Calculations on In5GaAsBi5 (space group Pmm2) with r²SCAN+D3(BJ) (remark: doubtful: it includes the strain energy of another functional's geometry) yield a ΔHf of 0.0 eV atom⁻¹.
Calculations on WMoO6 (space group P21) (+3% uniaxial strain along [010], other dimensions held) with DFT-PBEsol (remark: doubtful) yield a computed minimum direct energy gap of 1.364 eV.
Calculations on TiCoSi (space group Pnma) (on the lattice of VCoSi) with rVV10 (remark: doubtful: the average over energy may be far from the value at the Fermi level itself, and can even change the other way) yield a D(E) averaged from about 0.4 eV below to about 0.4 eV above EF of 0.764 states/eV per atom.
With DFT-PBEsol, we obtain for HfTiN2 (space group P4/mmm) a D(E) averaged from about 0.2 eV below to about 0.2 eV above EF of 0.400 states/eV per atom and a mean magnitude of the group velocity on the Fermi surface of 7.529 10⁵ m/s.